Simulation summary

compound  symmetry  system  functional  remark  result  experiment
BaMgY2O5  Immm, No. 71  -  DFT (PBEsol)  -  volume 14 Å³/atom  -
K2YBiS4  P2/m, No. 10  neutral K vacancy (site 2 of 2), supercell of 32 atoms  mTASK  -  calculated widest gap near the Fermi level 3.256 eV; calculated gap between filled and empty levels 0.000 eV  -
Hf3Ti2NbCoSb2  Amm2, No. 38  -  OFR2  -  energy of formation -0.4 eV/atom  -
Ti3Fe  Pm-3n, No. 223  -  EAM (force field)  -  Poisson's ratio (Hill average) 0.348; longitudinal speed of sound in a polycrystal 5.938 km/s; transverse speed of sound in a polycrystal 2.865 km/s; elastic Debye temperature 378.2 K  -
K2P2O5F2  C2/c, No. 15  substitutional Si impurity at the P site, sublattice concentration 1/8  hybrid DFT (HSE06)  -  lattice constant a 13.02 Å; lattice constant b 7.823 Å; lattice constant c 7.283 Å; mean distance from the doped site to its 4 nearest neighbours 1.605 Å; change in volume per atom 0.686 %  -
gallium(III) selenide  C2/m, No. 12  two-dimensional structure, 2-layer stack  HISS  -  calculated band gap 2.3 eV  bulk Ga2Se3 (phase not stated): band gap = 2.0 eV
Nb3Te4  P63/m, No. 176  -  BLYP  -  density of states within about 0.4 eV of the Fermi level 0.476 states/eV per atom  -
Ge9Si5  Cm, No. 8  substitutional Sn impurity at the Si site (site 2 of 5), sublattice concentration 1/15  hybrid DFT (HSE06)  doubtful: it includes the strain energy of another functional's geometry  substitution energy 0.3 eV  -